First-principles data

Zn2Cd3Se2Te3 (Imm2), at 2 GPa
functional: r2SCAN meta-GGA
remark: doubtful
static dielectric constant κ: 10.1